Computed values

Calculations on Ti$_4$Hf$_2$Ir$_4$Co$_2$AlGa$_3$ (space group Fmm2, #42) with PET-OMat-S (machine-learned potential) yield a Hill-averaged shear modulus G$_H$ of 49.03 GPa, an E$_{VRH}$ of 133.8 GPa, a highest Gamma-point phonon wavenumber of the calculated cell of 363.9 1/cm, a ΔE$_{mix}$ vs. P-4m2 Ti$_2$HfIr$_2$CoAl$_2$ and P-4m2 Ti$_2$HfIr$_2$CoGa$_2$ of -0.876 meV per atom, a ν$_{VRH}$ of 0.364 and a v$_L$ (polycrystal) of 4.490 km s⁻¹. Calculations on the (11-20) facet of NiCuF$_6$ (space group R-3, #148) (7.3 Å thin film) with GGA-PBEsol (remark: doubtful) yield a WF of 8.76 eV. With r²SCAN, we obtain for a neutral In monovacancy in PdAu$_2$In (space group P4/mmm, #123) (vs. pure elements, 32 atoms/cell) an energy of formation of 1.06 eV. Calculations on YRu$_2$Ge$_2$ (space group I4/mmm, #139) with GGA-PBEsol yield a theoretical E$_{gap}$ of 0.00 eV. With GGA-PBEsol, we obtain for a neutral Nb monovacancy in A15 Nb$_3$Sb (simulation box of 32 atoms) a density of electronic states g(E) within roughly 0.4 eV on either side of the Fermi level of 0.695 states/eV per atom. Calculations on La$_2$AuAl$_6$Ge$_4$ (space group R-3m, #166) with GAM (remark: doubtful: it includes the strain energy of another functional's geometry) yield an enthalpy of formation of 0.16 eV atom⁻¹. Calculations on a neutral Cr monovacancy in CoCrFeO$_4$ (space group Imma, #74) (vs. pure elements, 28 atoms/cell) with GGA-PBEsol (remark: not the ground state; doubtful) yield an energy of formation of 2.74 eV. Calculations on the (100) facet of Pd$_8$Au (space group I4/mmm, #139) (16.5 Å thin film) with r²SCAN yield a surface energy of 1.76 J/m^2. With r²SCAN, we obtain for In4Al2N5As (space group Cm) a density of electronic states g(E) within roughly 0.4 eV on either side of the Fermi level of 0.062 states/eV per atom. With r2SCAN+rVV10, we obtain for Mg$_2$MnI$_6$ (space group P-31m, #162) a cell volume per atom of 34.0 Å³/atom. Calculations on the (10-10) facet of Ca$_3$AuIn$_3$Ge$_2$ (space group P-62m, #189) (12.7 Å thin film) with r²SCAN yield a WF of 3.18 eV. With HSE12s, we obtain for the (110) surface of Y4HfN5 (space group I4/m) (10.7 Å film) a theoretical E$_{gap}$ of 0.00 eV.